Task: estimate the r2SCAN with HSE06 band edges result for Al on Sn's site in Ruddlesden-Popper Ba2SnO4 (I4/mmm) (remark: further charges may be stable).
Answer: PL band width W(300 K) for electron capture by the 0 state 0.58 eV

Q: What does r2SCAN+rVV10 with HSE06 band edges give for a $\mathrm{N_{S}}$ center in Mo$_2$SeS$_3$ (P3m1) (Wyckoff position 1b at (1/3, 2/3, 0.88))?
A: The charge-state transition level (-1/0) referenced to the VBM is 0.16 eV and the charge-state transition level (-1/0) under the CBM is 1.01 eV.

Q: What does r²SCAN give for the CuK$_2$F$_4$ (110) surface (Cmce) (F-terminated, with KF beneath, from the bulk band edges)?
A: The VBM depth below vacuum is 5.36 eV.

Q: What does r2SCAN with HSE06 band edges give for a $\mathrm{V_{Ba}}$ center in Sn$_3$Ba$_4$O$_{10}$ (I4/mmm) (atomic position 4e: 0, 0, 0.3) (remark: further charges may be stable)?
A: The PL band width W(300 K) for electron capture by the -1 state is 0.55 eV.

Q: What does r²SCAN give for the (001) surface of Nb2VC2 (C2/m) (ending in V over NbC)?
A: The E$_{surf}$ is 2.74 J/m².

Task: estimate the r2SCAN+rVV10 result for C$_{11}$H$_{16}$Ag$_4$I$_4$N$_4$ (P2/c).
Answer: E$_{exfol}$ 17.4 meV/Å², energy cost per atom of exfoliating a layer 37 meV/atom and monolayer E$_{vac}$ − E$_{VBM}$ 4.85 eV

Task: estimate the r²SCAN result for the MoSr$_3$N$_4$ (001) surface (C2/c) (Sr-terminated, with N beneath).
Answer: E$_{surf}$ 0.75 J/m²

Q: What does HSE give for the $\mathrm{V_{Al}}$–$\mathrm{N_{O}}$ complex in θ-Al$_2$O$_3$ (C2/m) (remark: N_O–v_Al(-3) may not be converged; N_O–v_Al can rearrange into a lower defect; v_Al(-3) may not be converged)?
A: The E$_{bind}$ for $\mathrm{N_{O}}^{0}$ + $\mathrm{V_{Al}}^{-3}$ → ($\mathrm{N_{O}}$–$\mathrm{V_{Al}}$)$^{-3}$ (> 0 is attractive) is -0.03 eV.

Q: What does r²SCAN give for the (211) surface of Y5Mg24 (I-43m) (ending in Mg over 4 Mg)?
A: The work function φ is 3.54 eV.

Q: What does HSE give for the $\mathrm{N_{O}}$–$\mathrm{Cl_{O}}$ complex in monoclinic Ga$_2$O$_3$?
A: The charge-state transition level (+1/+2) referenced to the VBM is 1.30 eV, the charge-state transition level (+1/+2) under the CBM is 2.89 eV, the charge-state transition level (0/+1) referenced to the VBM is 1.84 eV and the charge-state transition level (0/+1) under the CBM is 2.34 eV.

Task: estimate the HSE result for the $\mathrm{Zr_{Hf}}$–$\mathrm{Si_{Hf}}$ complex in monoclinic HfO$_2$ (remark: some electrons of Si_Hf–Zr_Hf(-2) may be the host's own).
Answer: charge-state transition level (-2/-1) referenced to the VBM 4.96 eV and charge-state transition level (-2/-1) under the CBM 0.72 eV

Q: What does r2SCAN+rVV10 with HSE06 band edges give for Sn on Ga's site in Ga2Te3 (Cc) (site 4a at 0.03 0.25 0.5)?
A: The FWHM at 300 K of the luminescence from hole capture by a centre of charge 0 is 0.28 eV.

Task: estimate the r²SCAN result for Bi$_2$Ba$_2$O$_5$ (P2$_1$/c).
Answer: shortest Bi–O bond length 2.06 Å and shortest Ba–O bond length 2.58 Å

Task: estimate the r²SCAN result for the $\mathrm{Mg_{Si}}$–$\mathrm{Mg_{Si}}$ complex in 4H-SiC (P6$_3$mc) (remark: Mg_Si–Mg_Si can rearrange into a lower defect).
Answer: E$_{bind}$ for $\mathrm{Mg_{Si}}^{0}$ + $\mathrm{Mg_{Si}}^{+1}$ → ($\mathrm{Mg_{Si}}$–$\mathrm{Mg_{Si}}$)$^{+1}$ (> 0 is attractive) 0.05 eV, E$_{bind}$ for $\mathrm{Mg_{Si}}^{0}$ + $\mathrm{Mg_{Si}}^{0}$ → ($\mathrm{Mg_{Si}}$–$\mathrm{Mg_{Si}}$)$^{0}$ (> 0 is attractive) 0.06 eV, E$_{bind}$ for $\mathrm{Mg_{Si}}^{-1}$ + $\mathrm{Mg_{Si}}^{0}$ → ($\mathrm{Mg_{Si}}$–$\mathrm{Mg_{Si}}$)$^{-1}$ (> 0 is attractive) 0.09 eV, E$_{bind}$ for $\mathrm{Mg_{Si}}^{-1}$ + $\mathrm{Mg_{Si}}^{-1}$ → ($\mathrm{Mg_{Si}}$–$\mathrm{Mg_{Si}}$)$^{-2}$ (> 0 is attractive) -0.21 eV and E$_{bind}$ for $\mathrm{Mg_{Si}}^{-2}$ + $\mathrm{Mg_{Si}}^{-1}$ → ($\mathrm{Mg_{Si}}$–$\mathrm{Mg_{Si}}$)$^{-3}$ (> 0 is attractive) -0.55 eV

Q: What does r²SCAN give for the Pd$_3$As (100) surface (I-4) (Pd-terminated, with As beneath)?
A: The average surface stress (f$_{xx}$ + f$_{yy}$)/2 (positive in tension) is 1.5 N/m.

Task: estimate the r2SCAN with HSE06 band edges result for a $\mathrm{Bi_{V}}$ center in dreyerite (VBiO$_4$) (remark: further charges may be stable).
Answer: ZPL energy for hole capture by the -1 charge state 1.89 eV, d$_{FC}$ (hole capture, initial charge state -1) 1.04 eV, mean phonon energy of the q → q + 1 hole-capture transition with q = -1 48 meV, lower bound to the Huang-Rhys S factor for hole capture at a centre in charge state -1 21.4, classical nonradiative hole-trapping barrier (defect charge -1 before capture) 0.18 eV and peak emission energy E$_{em}$ for hole capture at charge -1 (if radiative) 0.86 eV

Task: estimate the HSE result for the (130) surface of BaGa2O4 (Cmc21) (ending in O (out of GaO) over Ga (out of GaO) and Ba, from the bulk band edges).
Answer: CBM depth below vacuum 2.09 eV

Q: What does r2SCAN with HSE06 band edges give for interstitial Hf in HfSiO4 (I41/amd) (in the growth that favours it most)?
A: The formation energy E$_f$ of the defect with charge +4 for a Fermi level at the top of the valence band is -8.37 eV, the formation energy E$_f$ of the defect with charge +3 for a Fermi level at the top of the valence band is -5.21 eV, the formation energy E$_f$ of the defect with charge +2 for a Fermi level at the top of the valence band is -0.93 eV, the formation energy E$_f$ of the defect with charge +1 for a Fermi level at the top of the valence band is 4.21 eV, the formation energy E$_f$ of the defect with charge 0 for a Fermi level at the top of the valence band is 9.80 eV and the formation energy E$_f$ of the defect with charge -1 for a Fermi level at the top of the valence band is 15.93 eV.

Q: What does r²SCAN give for the (10-10) surface of NiPtIrO6 (P-31c) (ending in PtO2 (out of PtIrO4) over IrO2 (out of PtIrO4) and Ni2O4)?
A: The average surface stress (f$_{xx}$ + f$_{yy}$)/2 (positive in tension) is 0.2 N/m.

Q: What does r2SCAN with HSE06 band edges give for a $\mathrm{H_{i}}$ center in MgCN$_2$ (P6$_3$/mmc) (growth conditions giving the lowest defect formation energy)?
A: The formation energy for E$_F$ in the middle of the band gap is 2.55 eV.

Task: estimate the r²SCAN result for the Ga$_3$FeY$_3$Ge$_2$ (10-10) surface (P-62m) (Y-terminated, with Ge beneath).
Answer: work function φ 2.95 eV

Q: What does r²SCAN give for the Pd$_2$YLaAs$_2$ (10-12) surface (P-3m1) (As-terminated, with Pd beneath)?
A: The out-of-plane displacement of outer arsenic atoms (positive away from the slab centre) is -0.07 Å.

Q: What does r2SCAN+rVV10 give for the random-alloy phase of Pb$_x$Sc$_{1-x}$Se (x = 0.5) (Fm-3m) (remark: The cell didn't keep the structure that is given, since its atoms moved up to 2.3 Å from their sites and it was strained by 11%, so its values are those of a distorted form)?
A: The average volume per atom is 26.6 Å3/atom.

Task: estimate the r2SCAN+U result for the (100) surface of Ba2CoMoO6 (Fm-3m) (ending in CoMoO4 over O, from the bulk band edges).
Answer: CBM depth below vacuum 4.11 eV

Q: What does HSE give for the random-alloy phase of Cu$_3$AsS$_{2.5}$Se$_{1.5}$ (I-42m)?
A: The computed band gap is 0.33 eV.

Task: estimate the r2SCAN+rVV10 result for CaSbTe$_2$F (P4/nmm).
Answer: E$_{exfol}$ 27.9 meV/Å², energy cost per atom of exfoliating a layer 49 meV/atom, monolayer work function 4.67 eV, layer thickness between outermost atomic planes 12.10 Å and single-layer strain on separation from the parent crystal -0.3 %

Q: What does r2SCAN+U give for the (10-1) facet of CoNa4O4 (#2) (outermost layer Na, subsurface NaO, from the bulk band edges)?
A: The CBM depth below vacuum is 2.29 eV.

Task: estimate the HSE result for a $\mathrm{V_{P}}$ center in AlZnPSe (R3m) (remark: further charges may be stable).
Answer: charge-state transition level (-2/-1) referenced to the VBM 2.25 eV, charge-state transition level (-2/-1) under the CBM 0.66 eV, charge-state transition level (-3/-2) referenced to the VBM 2.74 eV and charge-state transition level (-3/-2) under the CBM 0.17 eV

Task: estimate the r2SCAN with HSE06 band edges result for Li on Mg's site in Mg2SnGeN4 (Pmn21) (remark: further charges may be stable).
Answer: ZPL of the conduction-band-to-defect transition (initial charge state 0) 1.69 eV, Franck–Condon shift for electron capture at charge 0 0.56 eV, average vibrational quantum for electron capture by a centre of charge 0 56 meV, lower-bound Huang-Rhys factor for capture of an electron by the defect with charge 0 9.9, classical barrier height E$_b$ for radiationless electron capture at defect charge 0 0.58 eV and photoluminescence peak energy for radiative recombination of a conduction-band electron with the defect in charge state 0 1.14 eV

Task: estimate the r2SCAN+U result for Ba5Co5O14 (C2).
Answer: ΔH$_f$ -1.99 eV per atom

Task: estimate the HSE result for As on N's site next to Be on Ga's site in wurtzite GaN (P63mc) (remark: As_N–Be_Ga can rearrange into a lower defect).
Answer: E$_{bind}$ for Fermi level in the middle of the gap (> 0 is attractive) 0.51 eV, E$_{bind}$ for Fermi level at the conduction band minimum (> 0 is attractive) 0.51 eV and E$_{bind}$ for neutral pair from neutral constituents (> 0 is attractive) 1.49 eV

Task: estimate the r2SCAN with HSE06 band edges result for a $\mathrm{Mg_{i}}$ center in MgSrGe (Pnma) (remark: further charges may be stable).
Answer: charge-state transition level (+1/+2) referenced to the VBM 0.37 eV, charge-state transition level (+1/+2) under the CBM 0.02 eV, charge-state transition level (0/+1) referenced to the VBM 0.39 eV and charge-state transition level (0/+1) under the CBM 0.01 eV